DFT results

According to optB88-vdW//rev-vdW-DF2, AlCl adsorbed on Al/Co-terminated CoAl(110) (remark: the same calculation in rev-vdW-DF2 missed its lab check) has an adsorption energy E_ads (negative = bound) of -2.92 eV and a formation energy relative to Al(s), HCl(g) and H2(g) of -2.72 eV.
According to transition-state theory on rev-vdW-DF2//r²SCAN+rVV10, the reaction O-H* + MoO2Cl2 → O-MoO2Cl* + HCl at a full inhibitor layer of 2,2,6,6-tetramethyl-3,5-heptanedione (enol) (bound by Hthd + OH* → C11H19O2* + H2O; 1.4 per nm²), less one molecule per cell, on a-SiO2 with a surface OH coverage of 4.1 per nm² (lateral cell area 1.45 nm², under 10 Pa of gas) (remark: not checked against measurements; one patch of a glass that a learned potential made; the slab has a lower form; with estimated vibrations) has an Arrhenius activation energy referenced to the adsorbed state at 400 °C of 0.57 eV, a log10 of the forward rate constant from the adsorbed state (s⁻¹) at 400 °C of 8.9, a lg(k_rev/s⁻¹), T = 400 °C of 9.9, an E_a for desorption of the gaseous product (Arrhenius, 400 °C) of 0.39 eV, a log10(k_des/s⁻¹) of the gaseous product at 400 °C of 12.8 and a log10 γ (γ = reaction probability per collision) at 400 °C of -3.1.
According to ωB97M-V//ωB97X-D3(BJ), the gas-phase dissociation Zr(CH2tBu)Cl3⁺ (rearranged) → Zr(CH2tBu)Cl2 + Cl⁺ (remark: not checked against measurements) has a dissociation energy D_0 of 9.39 eV.
At the optB88-vdW//rev-vdW-DF2 level, SiI3OCH3 on the Si-terminated (10-12) surface of TaSi2 (remark: the same calculation in rev-vdW-DF2 missed its lab check) shows an adsorption energy E_ads (negative = bound) of -0.78 eV and a ΔE_f (references: CH4(g), H2O(g), SiH4(g), HI(g), H2(g)) of -2.67 eV.
At the GGA-PBEsol level, Al8Mo3 intermetallic in C2/m, No. 12 (remark: not checked against measurements; it has a gap in HSE06, so may be no metal) shows a xx component of the squared Drude plasma energy, along a of 0.264 eV², a yy component of the squared Drude plasma energy, along b of 0.177 eV² and a (ħω_p,zz)² of 0.217 eV².
At the PBE0-D3(BJ)/SMD//B3LYP-D4 with no outer waters level, the aqueous conversion of [Mn(C2H3O2)(H2O)4]⁺ (distorted octahedral, sextet, ligand bound by 2 carboxyl O) to [Mn(C2H3O2)(H2O)5]⁺ (octahedral, sextet, ligand bound by 1 carboxyl O) (balanced by liquid water; ligand, in any protonation state: acetate) (remark: not checked against measurements) shows a standard Gibbs energy change at 25 °C of 2.6 kJ/mol.
According to r²SCAN+SOC, La4As3 in I-43d (r2SCAN structure) (remark: without dispersion, so weakly bound layers or chains may lie too far apart) has an average Fermi velocity of 2.22 ×10⁵ m/s.
At the B2GP-PLYP-D3(BJ)//ωB97X-D3(BJ) level, the reaction GeH3Cl(g) + e⁻ → GeH2Cl(g) + H⁻(g) (remark: not checked against measurements) shows a 0 K thermochemical limit for the reaction of 2.94 eV.
According to r²SCAN+rVV10, the etch step *NbOF + *F → NbOF2(g) (the Nb is an adatom, and takes F from the terrace) on (110) surface of niobium carrying 3.3 F per nm² on the terrace (lateral cell area of 1.23 nm²) (remark: not checked against measurements; a higher saddle may lie on the way; its electronic state is in doubt) has an E_act of 0.63 eV.
According to DD-RSH-CAM, interstitial B in α-Si3N4 in P31c (remark: the guest may have taken a host atom's site) has a shortest B–N bond length, q = +1 of 1.46 Å.
At the HSE06 on r²SCAN+rVV10 geometries level, antipolar Pbca-HfO2 with 12.5% of the host cations replaced by dysprosium and 3.12% of the oxygen sites left vacant to compensate (relaxed lattice parameters and positions (zero stress), one Hf28Dy4O62 SQS, no configurational averaging) (remark: not checked against measurements; 4f levels left out) shows a highest occupied state relative to that of the ferroelectric Pca2_1 phase (anion alignment) of -0.07 eV and a CBO with respect to the polar Pca21 phase, aligned at the anions of -0.03 eV.
According to r²SCAN-D4//ωB97X-D3(BJ), gaseous OsBr4 (name: osmium tetrabromide) (remark: not checked against measurements; a ground state's spin is unsure) has a VIE of 8.37 eV, an adiabatic IE of 8.37 eV, an EA_v of 2.35 eV and an adiabatic electron affinity EA_ad of 3.40 eV.
At the rev-vdW-DF2//r²SCAN+rVV10 level, the reaction OctSH → C8H17S* + H* (OctSH = 1-octanethiol) on bare W(110) (1.48 nm² cell) (remark: r2SCAN+rVV10 missed its lab check on barriers; crowded by its periodic images) shows a transition-state energy relative to the adsorbed state of 0.33 eV and a ΔE_TS (vs. separated reactants) of -1.93 eV.
According to HSE06+rVV10 on r²SCAN+rVV10 geometries, one Nb atom on a perfect, vacancy-free 1H-MoTe2 ML sheet (freestanding) (landing site, 63 atoms in the sheet supercell) has a HOMO level, with the atom-side vacuum level as zero of -4.25 eV and a lowest unoccupied level relative to vacuum on the atom side of -3.49 eV.
According to HSE06 on r²SCAN geometries, an O atom (bonded to 1 In and 2 Ga; 3.72 Å from the defect) at interstitial H (charge -1; as H on metal; nearest metals Ga at 1.7 Å, In at 2.0 Å, Ga at 3.3 Å, In at 3.3 Å and In at 3.4 Å) in non-crystalline In-Ga oxide of metal composition In:Ga = 1:1 (remark: such values missed their lab check; a learned potential made the glass; usually not the lowest form at this charge) has a nuclear quadrupole coupling constant C_Q of ¹⁷O of 5.14 MHz.
According to r²SCAN, an O vacancy holding one H in amorphous Ga-Zn oxide (Ga:Zn = 1:2) (charge -1, with H bonded to Zn at 1.62 Å, Zn at 1.85 Å, and 2.64 Å from the nearest O) (remark: a learned potential made the glass; this method's wavenumbers just missed their lab check) has a harmonic ν_max of H of 1561 cm⁻¹ and a Q_B(H) of -0.43 e.
At the rev-vdW-DF2 level, the reaction Mo((CH3)3CN)2(N(CH3)2)2(g) + Si2Cl6(g) + 4 H2(g) → MoSi2(s) + 2 CH3C(CH2)CH3(g) + 2 CH3NCH2(g) + 6 HCl(g) + 2 NH3(g) (remark: this method missed its lab check, putting depositions too far uphill) shows a ZPE-uncorrected reaction energy (electronic energies only) of 5.22 eV, a Gibbs free energy of reaction at 200 °C and 1 bar partial pressure of each gas of 0.51 eV, a Gibbs free energy of reaction at 300 °C and 1 bar partial pressure of each gas of -0.43 eV and a Gibbs free energy of reaction at 400 °C and 1 bar partial pressure of each gas of -1.37 eV.
At the GGA-PBEsol level, an adsorbed cobalt cluster of 6 atoms on clean RuO2(110) (remark: the slab's magnetism may be an artefact; the same calculation in r2SCAN+rVV10 missed its lab check; reactions weren't searched for, so a lower one may exist) shows an energy of the configuration with broken surface bonds relative to the lowest-energy intact one of -0.03 eV.
According to LAK ΔSCF on r²SCAN geometries, an O atom (neighbours Zn at 1.96 Å (which has 3 O), In at 2.02 Å (5 O), In at 2.18 Å (6 O); 3.08 Å from the defect) at an O vacancy holding one H (charge +1; as H on metal; the missing O was bonded to 1 In and 3 Zn; nearest metals Zn at 1.9 Å, Zn at 2.0 Å, In at 2.0 Å, Zn at 2.8 Å and Zn at 3.3 Å) in amorphous InGaZnO4 (remark: not checked against measurements; a learned potential made the glass; includes a lasting rearrangement of the glass; without the cell's charged background, about 0.2 eV higher per unit of positive charge) has a ΔBE(O 1s) relative to the O mean in the defect-free film of -0.34 eV.
At the r²SCAN+rVV10 level, Nb single atom on pristine 1T-phase TiS2 monolayer, free-standing (remark: not checked against measurements; a lower state that displaces an atom of the sheet isn't counted) shows a penetration barrier through the sheet from the most stable site of 1.75 eV.
According to PBE0-D3(BJ), the gas-phase reaction SbH2(vinyl) → SbH + C2H4 has a transition-state imaginary wavenumber (magnitude) of 808 cm⁻¹, a transition-state Sb-H bond length (bond being broken) of 1.830 Å, a transition-state Sb-C bond length (bond being broken) of 2.221 Å and a d(C-H) of the forming bond in the transition state of 1.372 Å.
According to LAK + Landauer transport, W at a symmetric tilt GB (Σ11, GB plane (113), rotation axis [1-10]) in Mo (bcc) (substitutional solute on the Mo site, 1.01 atoms nm⁻²) (remark: the same calculation in r2SCAN missed its lab check on pure metals' clean boundaries; the solute hardly binds there; the solute's site lies off the boundary plane; may not be converged) has a change in specific resistance relative to the clean grain boundary of 0.009 fΩ m², a specific resistance of 0.919 fΩ m², a mean reflection coefficient for electrons of 51.9 % and a Landauer conductance per unit cross-sectional area of 0.5650 ×10¹⁵ S/m².
At the LAK on r²SCAN geometries level, an O atom (bonded to 3 Ga; 3.79 Å from the defect) at an O vacancy holding one H (charge +1; as H on metal; the missing O was bonded to 3 Ga; nearest metals Ga at 1.8 Å, Ga at 2.0 Å, Ga at 2.0 Å, Zn at 3.2 Å and Ga at 3.4 Å) in non-crystalline Ga-Zn oxide of metal composition Ga:Zn = 5:1 (remark: such values missed their lab check; a learned potential made the glass; includes a lasting rearrangement of the glass) shows a nuclear quadrupole coupling constant C_Q of ¹⁷O of 6.03 MHz.
At the LAK on r²SCAN geometries level, an O atom (bonded to 1 In, 2 Ga and 1 Zn; 3.59 Å from the defect) at an O vacancy (charge 0; the missing O was bonded to 1 In, 1 Ga and 1 Zn; nearest metals Zn at 1.7 Å, In at 2.0 Å, Ga at 2.6 Å, Zn at 3.2 Å and Ga at 3.6 Å) in a-InGaZnO (In:Ga:Zn = 1:3:2) (remark: such values missed their lab check; a learned potential made the glass) shows a nuclear quadrupole coupling constant C_Q of ¹⁷O of 2.38 MHz.
At the RPBE//r²SCAN+rVV10 level, the reaction Zr* + 4 F* + 2 pyridine(g) → ZrF4(py)2(g) (py = pyridine) at the added Zr atom (originally bonded to 6 F) on β-ZrF4(100) slab with one ZrF4 unit added (lateral cell area of 1.54 nm²) (remark: not checked against measurements) shows a total reaction energy per atom removed of -1.28 eV.
According to CCSD(T)//ωB97X-D3(BJ), gaseous RuF3Cl (name: chlorotrifluororuthenium) (remark: not checked against measurements) has an anion VDE of 4.70 eV.
At the r²SCAN on r²SCAN+rVV10 geometries level, a C atom (bonded to H and 2 C, and to Si of the surface) of intact adsorbed CoCp(CO)2 on pristine NiSi(010) in the Pnma setting with b as the smallest lattice parameter (surface concentration Γ = 0.89 nm⁻²) (remark: the thin slab distorts; the surface is metastable, as it has a lower form; partly dissociated, with a bond stretched by over 18%; a bond of the surface opens) shows a Q_Bader of C (ground state) of -0.58 e, a Bader charge of C with the core hole (hole charge included) of -1.29 e and an adsorbate Bader electron gain in the core-hole state (overstates charge transfer) of 0.72.
At the RPBE level, B substituting for Si at the (131) twin boundary in C54 TiSi2 (one solute atom per 0.73 nm², with a the shortest axis and c the longest) (remark: not checked against measurements) shows a Rice-Wang ΔW_sep per solute, no solute migration to a better surface site after cleavage (< 0 embrittling) of 0.05 eV.
At the r²SCAN+rVV10 level, perovskite SrTiO3 with 1 Zr for Ti in 4 formula units ((111) film at +2% biaxial strain, space group P1, pseudocubic axes a ≤ b ≤ c) (remark: this method missed its lab check; for one orientation of the dopants; the cell is polar, so this may be a frozen ferroelectric's response; r2SCAN+rVV10 missed a lab check of how strain shifts anatase's soft mode; omits the quantum motion that keeps real SrTiO3 non-polar) shows a polar soft-mode frequency ω_SM along a of 48 cm⁻¹, a frequency of the b-polarised soft phonon of 135 cm⁻¹, a polar soft-mode frequency ω_SM along c of 147 cm⁻¹, a Δε_soft/ε_ion along a of 0.18, a soft-mode fraction of the ionic dielectric constant along b of 0.12 and a fraction of the c-axis ionic permittivity due to the soft mode of 0.21.
According to ωB97M-V//ωB97X-D3(BJ), the gas-phase dissociation ZrCp(NH2) → ZrCp + NH2 (remark: not checked against measurements; a ground state's spin is unsure) has a BDE at 0 K of 4.43 eV.
At the r²SCAN+rVV10 level, Ce-doped tetragonal HfO2 (P42/nmc) with 3.12% of the cation sites substituted (relaxed lattice parameters and positions (zero stress), one Hf31CeO64 SQS, no configurational averaging) shows a Z*(Ce), mean of 5.31 e, a Z*(Hf), mean of 5.29 e and a Z*(O), mean of -2.65 e.
At the dielectric-dependent range-separated hybrid r²SCAN level, Ti interstitial inside the layer of free-standing monolayer 2H-MoTe2 (remark: the defect holds the carrier little better than the perfect sheet does; such values missed their lab check) shows a charge-state transition level (-/2-) referenced to the VBM of 1.99 eV, a charge-state transition level (-/2-) under the CBM of -0.09 eV and a charge-state transition energy E(-1/-2) on the absolute vacuum scale of -3.41 eV.